We ran DFT (PBEsol) on tetragonal SrCoNO2 (P4/mmm, no. 123) (+2.4% strain applied along the [110] axis) and found that its net magnetic moment is 0.07 μB per atom.